Computed values

At the r²SCAN level, a Ga substitutional on Si (Ga(Si)) (next to 1 Mo, 5 Si, 2 V and 2 W) in V₂WMoSi₈ [P2/m, monoclinic] (1 out of 16) shows a density of states N(E) averaged over approximately E_F ± 0.4 eV of 0.342 states/eV per atom.
At the r²SCAN+SOC level, RuNi₃Si₈ [Fmmm, orthorhombic] shows a density of states N(E) averaged over approximately E_F ± 0.4 eV of 0.204 states/eV per atom.